Computed values

When a surface O atom (bonded to 4 La; 0.8 Å below the adsorbate-free surface's top heavy atom) beside reacted XeF2 (split into Xe (on La) and 2 × F (on La)) on bare h-La2O3(0001) (coverage 0.83 × 10¹⁴ cm⁻²) is calculated with r2SCAN ΔSCF on r2SCAN+rVV10 geometries (remark: its lab check passed, but had no case like this; the substrate's O line converged slowly; other products may be lower; a little less sure, as it converged slowly), the O 1s chemical shift referenced to the substrate's own O 1s line is 0.14 eV and the final-state term of ΔEB(O 1s) relative to the substrate peak is 0.18 eV.
We ran G0W0 from r2SCAN + r2SCAN relaxation energies on interstitial carbon in antiferroelectric lead(II) zirconate (remark: a lower state may be missing; the host's gap is unsure; a doubtful quasiparticle; not converged with the cell's size; not checked against measurements) and found that its E(4+/2−) - E_VBM is 2.67 eV.